DFT results

Q: What does PET-OMat-S (machine-learned potential) give for quaternary Heusler CrFeCoGa (F-43m)?
A: The bulk modulus is 176 GPa.

Task: estimate the TASK result for AlGaSnI₆ (R3) (+0.5% uniaxial strain along [1-100]).
Answer: theoretical band gap 3.13 eV

Task: estimate the LAK result for Au6LiAgZn4 (I4/mmm) (remark: doubtful: it includes the strain energy of another functional's geometry).
Answer: energy of formation -0.19 eV per atom

Task: estimate the DFT (r2SCAN) result for Si₇C (Pmm2) (-2.4% uniaxial strain along [010]).
Answer: lattice constant a 3.638 Å, lattice constant b 7.176 Å, lattice constant c 5.216 Å, density 2.545 g/cm³, mean distance to the nearest neighbour 2.124 Å and shortest distance from Si to its first shell of neighbours 1.921 Å

Task: estimate the vdW-DF-C09 result for Pt₂AuLi₃ (P4/mmm) (at 3 GPa).
Answer: density of states within about 0.2 eV of the Fermi level 0.302 states/eV per atom

Task: estimate the DD-RSH-CAM result for K₂GeH₆ (P-3m1) (on the lattice of K2SiH6).
Answer: theoretical smallest direct gap 3.319 eV

Task: estimate the DFT (r2SCAN) result for KCoTe₂ (R3m).
Answer: lowest optical phonon at the zone centre (negative if imaginary) 89.44 cm⁻¹

Q: What does r²SCAN+D3(BJ) give for F (P2₁/c) (remark: doubtful: it relaxed to a cell whose proportions differ from the given one's by over 8%)?
A: The volume is 13.2 Å³ per atom.